Calculated properties

Crystal, System, Method, Remark, Result
W(CO)₆ adsorbed on the hydroxylated anatase TiO₂ (001) surface (4.7 terminal OH nm⁻²), "adsorbed without dissociation, 0.78/nm²", r2SCAN+rVV10, the real surface's reconstruction is left out, net Bader charge on the adsorbate -0.01 e; vacuum level shift on adsorption -0.08 eV
β-Si₃N₄(0001) with respective NH₂ and NH surface densities of 6.0 and 6.0 nm⁻², "reaction N-SiH2I* + NH2 → N-SiH2(NH2)* + I (ligand's substitution by a radical; following N-H* + SiH2I2 → N-SiH2I* + HI; the grafted Si is bonded to one NH of the surface), cell area 1.50 nm²", RPBE//r2SCAN+rVV10, not checked against measurements; no saddle was found, "overall barrier (largest rise from any state to a later one, desorption included) 0.17 eV"
GaN (P63mc) with Si on 2.08% of the Ga sites (9.2×10²⁰ cm⁻³), "periodic array of neutral dopants, at the undoped r2SCAN lattice, no spin-orbit coupling", HSE06 on r2SCAN geometries, not checked against measurements, Fermi level above the conduction band edge 1.174 eV
"interstitial O near a-SiO₂ on a-InGaZnO₄, model 2", "a-InGaZnO₄, distance to interface 2 = 1.1 Å, q = +2: bonds to 2 In + 1 Zn, q = -2: bonds to 2 In + 1 Zn", HSE06 hybrid DFT, one site in one model; the defect moves or rebonds away from this site, "net spin moment (charge state +1) 1 μB; length of the O atom's shortest bond, to Zn (charge state +1) 1.955 Å; intrinsic atomic orbital (IAO) charge of the O atom (charge state +1) -0.99 e; largest Hirshfeld spin of one atom, on O (charge state +1) 0.58 μB"